Computed values

| compound | symmetry | case | theory | remark | energy of substitution [eV] |
|---|---|---|---|---|---|
| monoclinic Cd3SbClI2 | Pm, No. 6 | substitutional Br impurity at the I site (2-fold site), substituted fraction x = 1/8 | r2SCAN | - | -0.36 |
| tetragonal strontium titanate | - | substitutional In impurity at the Sr site, substituted fraction x = 1/8 | PET-OMat-S (machine-learned potential) | doubtful: the cell's symmetry or starting geometry may have kept it from a lower structure | 5.33 |
| monoclinic Na2Al2SSe3 | C2, No. 5 | substitutional Sb impurity at the S site, substituted fraction x = 1/6 | HSE06 | doubtful: it includes the strain energy of another functional's geometry | 3.27 |
| Ba3MnSb2O9 | P-3m1 | Bi substituting for Sb, 1 in 4 | SCAN+rVV10 | doubtful: it includes the strain energy of another functional's geometry | 1.32 |
| tetragonal MgScPd4Ga2 | P4/mmm, No. 123 | substitutional Ag impurity at the Pd site, substituted fraction x = 1/16 | HSE06 | - | 1.50 |
| tetragonal Rb2N3I | P4/mbm, No. 127 | substitutional Se impurity at the N site (5-fold site), substituted fraction x = 1/12 | r2SCAN+D3(BJ)-ATM | - | 2.04 |
| monoclinic Cd2Hg3Se3Te2 | Cm, No. 8 | substitutional P impurity at the Se site (site 3 of 3), substituted fraction x = 1/9 | AM05 | doubtful: it includes the strain energy of another functional's geometry | 1.23 |
| monoclinic Ba3PtAs4 | C2/m, No. 12 | substitutional Co impurity at the Pt site, substituted fraction x = 1/5 | PET-OMat-S (machine-learned potential) | - | 1.14 |